Q: What does r2SCAN-D4//ωB97X-D3(BJ) give for the gas-phase reaction MoCl5 + Si(OH)(NH2)3 → Mo(OSi(NH2)3)Cl4 + HCl (second reactant: a molecular model of a silanol on nitride; surface modeled: silicon nitride) (remark: not checked against measurements)?
A: The enthalpy barrier at 298 K with respect to the free reactants on the doublet potential energy surface is -26.7 kJ/mol.

Task: estimate the r2SCAN-D4//ωB97X-D3(BJ) result for the gas-phase protolysis WH2Cp2 + HCOOH → WH2(HCOO)Cp + CpH (remark: the same calculation in ωB97M-V missed its lab check on activation energies; the saddle lies below the separated products).
Answer: enthalpy barrier at 298 K with respect to the free reactants on the singlet potential energy surface 114.0 kJ/mol

Task: estimate the ωB97M(2)//PBE0-D3(BJ) result for the gas-phase reaction B(OMe)3 + HF → BF(OMe)2 + MeOH (remark: not checked against measurements; the barrier from the reactants' complex may be much higher).
Answer: HTS − ΣH(separated reactants) at 298 K, one step 72.0 kJ/mol

Task: estimate the r2SCAN-D4//PBE0-D3(BJ) result for the gas-phase reaction Sb(NMe2)3 + NH3 → Sb(NH2)(NMe2)2 + HNMe2 (remark: not checked against measurements; the barrier from the reactants' complex may be much higher).
Answer: HTS − ΣH(separated reactants) at 298 K, one step 57.5 kJ/mol

Task: estimate the CCSD(T)//PBE0-D3(BJ) result for the gas-phase reaction SeH(NEt2) → SeH(NHEt) + C2H4 (remark: not checked against measurements).
Answer: enthalpy of activation at 298 K (one step) 273.7 kJ/mol

Q: What does ωB97M-V//PBE0-D3(BJ) give for the gas-phase reaction InH2I → InH + HI (remark: not checked against measurements)?
A: The enthalpy of activation at 298 K (one step) is 183.9 kJ/mol, the Gibbs free energy of activation at 298 K and 1 bar (one step) is 182 kJ/mol, the Gibbs free energy of activation at 500 K and 1 bar (one step) is 181 kJ/mol and the Gibbs free energy of activation at 700 K and 1 bar (one step) is 180 kJ/mol.

Q: What does r2SCAN-D4//PBE0-D3(BJ) give for the gas-phase reaction Al(CH3CH(CH2)CH3)Cl2 → Al(CH3)Cl2 + CH3CHCH2 (remark: the same calculation in ωB97M-V missed its lab check on main-group barriers)?
A: The activation enthalpy at 298 K (one step) is 126.5 kJ/mol.

Q: What does PBE0-D3(BJ)//ωB97M-V give for the gas-phase reaction Hf(MeCp)2Me(OMe) + NH3 → Hf(MeCp)2Me(NH2) + MeOH (remark: not checked against measurements; the barrier from the reactants' complex may be much higher)?
A: The HTS − ΣH(separated reactants) at 298 K, one step is 72.4 kJ/mol.

Task: estimate the r2SCAN-D4//ωB97X-D3(BJ) result for the gas-phase reaction Ru(dmbd)(CO)2 + C6H5OH → RuH(OC6H5)(dmbd)(CO)2 (second reactant: a molecular model of a phenolic hydroxyl; surface modeled: an oxidised carbon mask, or a resist; dmbd: 2,3-dimethylbutadiene) (remark: not checked against measurements; part of the path wasn't followed, so the barrier may be higher).
Answer: enthalpy barrier at 298 K with respect to the free reactants on the singlet potential energy surface 59.8 kJ/mol

Task: estimate the r2SCAN-D4//PBE0-D3(BJ) result for the gas-phase reaction Sr(dmap)2 + H2O → Sr(OH)(dmap) + Hdmap (dmap: 1-dimethylamino-2-propoxo) (remark: not checked against measurements; the saddle lies below the separated products; the reactants first form a complex; the barrier from the reactants' complex may be much higher).
Answer: HTS − ΣH(separated reactants) at 298 K, one step -97.1 kJ/mol

Task: estimate the ωB97M-V//PBE0-D3(BJ) result for the gas-phase reaction BiH2(OtBu) → BiH + tBuOH (remark: not checked against measurements; the products need a change of spin).
Answer: enthalpy of activation at 298 K (one step) 150.0 kJ/mol, Gibbs free energy of activation at 298 K and 1 bar (one step) 150 kJ/mol, Gibbs free energy of activation at 500 K and 1 bar (one step) 151 kJ/mol and Gibbs free energy of activation at 700 K and 1 bar (one step) 151 kJ/mol

Q: What does ωB97M-V//PBE0-D3(BJ) give for the gas-phase reaction CoCp2 + H2O → CoCp(OH) + CpH (remark: not checked against measurements; unsure, as CCSD(T) disagrees; a ground state's spin is unsure; the products need a change of spin; the barrier from the reactants' complex may be much higher)?
A: The HTS − ΣH(separated reactants) at 298 K, one step is 117.4 kJ/mol, the activation Gibbs energy ΔG‡ at 298 K and 1 bar for a single step, with separated reactants as the zero of energy is 159 kJ/mol, the activation Gibbs energy ΔG‡ at 500 K and 1 bar for a single step, with separated reactants as the zero of energy is 188 kJ/mol and the activation Gibbs energy ΔG‡ at 700 K and 1 bar for a single step, with separated reactants as the zero of energy is 216 kJ/mol.

Q: What does ωB97M(2)//PBE0-D3(BJ) give for the gas-phase reaction Si2Cl6 + H2O → Si(SiCl3)Cl2(OH) + HCl (remark: not checked against measurements; the barrier from the reactants' complex may be much higher)?
A: The HTS − ΣH(separated reactants) at 298 K, one step is 68.6 kJ/mol.

Task: estimate the PBE0-D3(BJ) result for the gas-phase reaction YCp3 + HF → YCp2F + CpH (remark: not checked against measurements; the reactants first form a complex; the barrier from the reactants' complex may be much higher).
Answer: HTS − ΣH(separated reactants) at 298 K, one step -33.3 kJ/mol and single-step activation entropy from isolated reactants at T = 298 K, p = 1 bar -125 J/(mol K)

Q: What does PBE0-D3(BJ) give for the gas-phase reaction Ta(NtBu)(NMe2)3 + HF → Ta(NtBu)F(NMe2)2 + HNMe2 (remark: not checked against measurements; the reactants first form a complex; the barrier from the reactants' complex may be much higher)?
A: The HTS − ΣH(separated reactants) at 298 K, one step is -32.3 kJ/mol and the single-step activation entropy from isolated reactants at T = 298 K, p = 1 bar is -143 J/(mol K).

Task: estimate the CCSD(T)//PBE0-D3(BJ) result for the gas-phase reaction SnH3(OiPr) → SnH3(OH) + propene (remark: not checked against measurements).
Answer: enthalpy of activation at 298 K (one step) 254.4 kJ/mol

Task: estimate the ωB97M(2)//PBE0-D3(BJ) result for the gas-phase reaction AlMe2(OiPr) + HF → AlMe2F + iPrOH (remark: not checked against measurements; the reactants first form a complex; the barrier from the reactants' complex may be much higher).
Answer: HTS − ΣH(separated reactants) at 298 K, one step -38.7 kJ/mol

Task: estimate the r2SCAN-D4//PBE0-D3(BJ) result for the gas-phase reaction GaI3 + HF → GaFI2 + HI (remark: not checked against measurements; the saddle lies below the separated products; the barrier from the reactants' complex may be much higher).
Answer: HTS − ΣH(separated reactants) at 298 K, one step 18.8 kJ/mol

Q: What does ωB97M-V//PBE0-D3(BJ) give for the gas-phase reaction Lu(OiPr)3 → LuH(OiPr)2 + Me2CO (remark: not checked against measurements; the saddle lies below the separated products)?
A: The enthalpy of activation at 298 K (one step) is 99.4 kJ/mol, the Gibbs free energy of activation at 298 K and 1 bar (one step) is 105 kJ/mol, the Gibbs free energy of activation at 500 K and 1 bar (one step) is 108 kJ/mol and the Gibbs free energy of activation at 700 K and 1 bar (one step) is 111 kJ/mol.

Q: What does ωB97M-V//PBE0-D3(BJ) in PySCF give for the gas-phase reaction Al(CH3CH(CH2)CH3)Br2 → Al(CH3)Br2 + CH3CHCH2 (remark: this method missed its lab check on main-group barriers)?
A: The activation enthalpy at 298 K (one step) is 147.9 kJ/mol.

Task: estimate the CCSD(T)//PBE0-D3(BJ) result for the gas-phase reaction AlMe2(NEtMe) → AlHMe2 + MeN=CHMe (remark: not checked against measurements; the saddle lies below the separated products).
Answer: enthalpy of activation at 298 K (one step) 149.2 kJ/mol

Q: What does r2SCAN-D4//PBE0-D3(BJ) give for the gas-phase reaction BiH2(hmds) → BiH + SiMe3(NHSiMe3) (hmds: bis(trimethylsilyl)amido) (remark: not checked against measurements; the products need a change of spin)?
A: The enthalpy of activation at 298 K (one step) is 128.9 kJ/mol.

Q: What does r2SCAN+rVV10//ωB97M-V give for the gas-phase reaction Co(Me-amd)2 → CoH(Me-amd) + CH3NC(CH3)NCH2 (Me-amd: N,N'-dimethylacetamidinate) (remark: the same calculation in ωB97M-V missed its lab check on main-group barriers; the saddle lies below the separated products; a ground state's spin is unsure; a bond opens before this saddle, over an unknown barrier)?
A: The activation enthalpy at 298 K (one step) is 145.6 kJ/mol.

Q: What does CCSD(T)//ωB97X-D3(BJ) give for the homogeneous gas-phase silylation step SiH₂I₂ + SiH₄ → SiH₃SiHI₂ + H₂ (remark: not checked against measurements; its basis overbinds saddles with such heavy atoms, so the barrier is probably too low)?
A: The enthalpy barrier at 298 K with respect to the free reactants on the singlet potential energy surface is 276.2 kJ/mol.

Q: What does CCSD(T)//ωB97X-D3(BJ) give for the O-atom transfer MoO₂F₂(g) + CO(g) → MoOF₂(g) + CO₂(g) (remark: the same calculation in ωB97M-V missed its lab check on activation energies; its basis overbinds saddles with such heavy atoms, so the barrier is probably too low)?
A: The activation enthalpy at 298 K relative to the separated reactants on the triplet surface is 311.0 kJ/mol.

Q: What does PW6B95-D3(BJ)//ωB97X-D3(BJ) give for the gas-phase reaction Si(OCH3)3(CH2CH2CH3) + SiH(OSiH3)3 → Si(OCH3)2(CH2CH2CH3)(Si(OSiH3)3) + CH3OH (second reactant: a molecular model of a hydride; surface modeled: silica) (remark: not checked against measurements)?
A: The enthalpy barrier at 298 K with respect to the free reactants on the singlet potential energy surface is 235.3 kJ/mol.

Task: estimate the r2SCAN-D4//PBE0-D3(BJ) result for the gas-phase reaction GeH3(OH) → GeH2 + H2O (remark: not checked against measurements).
Answer: enthalpy of activation at 298 K (one step) 223.1 kJ/mol

Q: What does PBE0-D3(BJ) give for the gas-phase reaction Ir(MeCp)(chd) → IrH(chd) + cyclo[C(CH2)CHCHCHCH] (chd: 1,3-cyclohexadiene) (remark: the same calculation in ωB97M-V missed its lab check on main-group barriers; the saddle lies below the separated products; a bond opens before this saddle, over an unknown barrier)?
A: The activation enthalpy at 298 K (one step) is 198.7 kJ/mol and the ΔS‡(298 K, 1 bar), single step is 4 J/(mol K).

Q: What does PW6B95-D3(BJ)//ωB97X-D3(BJ) give for the abstraction reaction RhCl(CO)₂ + CH₃ → Rh(CO)₂ + CH₃Cl in the gas phase (remark: the same calculation in ωB97M-V missed its lab check on activation energies)?
A: The enthalpy barrier at 298 K with respect to the free reactants on the doublet potential energy surface is 20.9 kJ/mol.

Q: What does ωB97M(2)//PBE0-D3(BJ) give for the gas-phase reaction ZrCl3(OiPr) → ZrHCl3 + Me2CO (remark: not checked against measurements; the saddle lies below the separated products; a structure keeps a stray imaginary mode)?
A: The enthalpy of activation at 298 K (one step) is 191.9 kJ/mol.

Task: estimate the ωB97M-V//ωB97X-D3(BJ) result for the gas-phase reaction Ru(dmbd)(CO)2 + Si(NH2)4 → RuH(NHSi(NH2)3)(dmbd)(CO)2 (second reactant: a molecular model of an amino group; surface modeled: silicon nitride; dmbd: 2,3-dimethylbutadiene) (remark: not checked against measurements; part of the path wasn't followed, so the barrier may be higher).
Answer: enthalpy barrier at 298 K with respect to the free reactants on the singlet potential energy surface 69.3 kJ/mol

Task: estimate the ωB97M-V//PBE0-D3(BJ) result for the gas-phase reaction Zr(iBu)4 → ZrH(iBu)3 + Me2C=CH2 (remark: not checked against measurements; the saddle lies below the separated products).
Answer: enthalpy of activation at 298 K (one step) 93.6 kJ/mol, Gibbs free energy of activation at 298 K and 1 bar (one step) 96 kJ/mol, Gibbs free energy of activation at 500 K and 1 bar (one step) 97 kJ/mol and Gibbs free energy of activation at 700 K and 1 bar (one step) 97 kJ/mol